An In atom (bonded to 5 O; 3.86 Å from the defect) at an O vacancy (charge 0; the missing O was bonded to 2 In and 1 Ga; nearest metals Ga at 1.7 Å, In at 2.0 Å, In at 2.5 Å, Zn at 2.9 Å and In at 3.0 Å) in a-InGaZnO4 (cooling rate 270 K/ps) was studied in LAK on r2SCAN geometries (remark: such values missed their lab check, which had only other elements; a learned potential made the glass), where its quadrupole coupling constant C_Q of ¹¹⁵In equals 76 MHz.